gas-phase reaction Sr(acnac)2 → Sr(acnac) + acnac, acnac: 4-methylamino-3-penten-2-onato
functional: ωB97M-V//PBE0-D3(BJ)
remark: not checked against measurements
enthalpy of bond dissociation at 298 K: 444.0 kJ/mol
Gibbs energy change on reaction at 298 K and 1 bar: 385 kJ/mol
Gibbs energy change on reaction at 500 K and 1 bar: 343 kJ/mol
Gibbs energy change on reaction at 700 K and 1 bar: 301 kJ/mol

the gas-phase reaction AlCl2(SH) → AlCl2 + SH
functional: ωB97M(2)//PBE0-D3(BJ)
remark: not checked against measurements
enthalpy of bond dissociation at 298 K: 390.3 kJ/mol

gas-phase reaction Mn(dmp)2 → Mn(dmp) + dmp, dmp: 3-dimethylaminopropyl
functional: ωB97M(2)//PBE0-D3(BJ)
remark: not checked against measurements
enthalpy of bond dissociation at 298 K: 311.2 kJ/mol

gas-phase reaction Mo(C2H4)(CO)5 → Mo(CO)5 + C2H4
functional: CCSD(T)//PBE0-D3(BJ)
enthalpy of bond dissociation at 298 K: 122.3 kJ/mol

the gas-phase reaction TiCl3(OtBu) → TiCl3 + OtBu
functional: PBE0-D3(BJ)
remark: not checked against measurements
enthalpy of bond dissociation at 298 K: 392.9 kJ/mol
ΔS of reaction at T = 298 K and p = 1 bar: 171 J/(mol K)

gas-phase reaction ZnH(NH2) → ZnH + NH2
functional: CCSD(T)//PBE0-D3(BJ)
remark: not checked against measurements
enthalpy of bond dissociation at 298 K: 368.4 kJ/mol

gas-phase reaction TeH → Te + H
functional: ωB97M(2)//PBE0-D3(BJ)
remark: spin-orbit coupling is treated only roughly
enthalpy of bond dissociation at 298 K: 274.5 kJ/mol

the gas-phase reaction InF → In + F
functional: ωB97M-V//PBE0-D3(BJ) in PySCF
remark: not checked against measurements; spin-orbit coupling is treated only roughly
enthalpy of bond dissociation at 298 K: 517.7 kJ/mol